Simulation summary

| Compound | Symmetry | Case | Method | D(E) averaged from about 0.2 eV below to about 0.2 eV above E_F [states/eV per atom] | Fermi velocity averaged over the Fermi surface [10⁵ m/s] |
|---|---|---|---|---|---|
| HfTiN2 | P4/mmm | under 4 GPa pressure | PBEsol | 0.386 | 7.748 |